DFT results

Within r2SCAN, Pt3Mn (space group I4/mmm) is found to have a density of 17.69 g/cm³, an energy above competing phases of 78 meV/atom, a cohesive energy of 5.50 eV/atom and a states at Fermi level of 1.07 per eV per atom.